DFT results

Q: What does revTPSS give for Sn2Cd2MgS5 (R-3m) (remark: doubtful: it includes the strain energy of another functional's geometry)?
A: The energy of formation is -0.68 eV/atom.

Task: estimate the SevenNet-l3i5 (machine-learned potential) result for MgIr2Sn2 (P-3m1).
Answer: energy of formation -0.36 eV/atom

Q: What does optB88-vdW give for Al5Ir2Co2Rh (P4/mmm)?
A: The energy of formation is -0.85 eV/atom.

Task: estimate the DFT (LDA) result for Zn5CuIr2 (I4/mmm) (remark: doubtful: it includes the strain energy of another functional's geometry).
Answer: energy of formation -0.20 eV/atom